Computed values

The solute element Cd at the (111)-oriented free surface of Ni (Fm-3m) (unreconstructed vicinal (557), A-type steps, 12.0 Å terraces, Cd substituting for a step-edge Ni atom, one per 7.3 Å of step length) was studied in r²SCAN+rVV10 on rescaled PBEsol geometries, where its magnetic moment on the Cd atom equals 0.0 μ_B.